First-principles data

Crystal & System & Functional & Remark & Base-10 logarithm of the product desorption rate constant in s⁻¹ at 250 °C \\
\hline
methyl-terminated amorphous SiO2 with residual OH (2.8 Si-CH3 and 1.4 OH per nm²), a model of SiOCH & reaction O-H* + APTES → O-Si(OEt)2(C3H8N)* + EtOH (APTES = (3-aminopropyl)triethoxysilane), surface cell area 1.45 nm², p = 10 Pa & transition-state theory on optB88-vdW//r2SCAN+rVV10 & not checked against measurements; one patch of a glass that a learned potential made; the slab may have a lower form & 12.5 \\
amorphous Si3N4 with 4.3 NH2 and 4.3 NH per nm² & reaction N-H* + HBpin → N-B(pin)* + H2 (HBpin = pinacolborane), 1.16 nm² cell, gas at 10 Pa & transition-state theory on HSE06-D3(BJ)//r2SCAN+rVV10 & not checked against measurements; its edge-sharing tetrahedra may be unusually reactive; one patch of a glass that a learned potential made; the slab has a lower form & 12.4 \\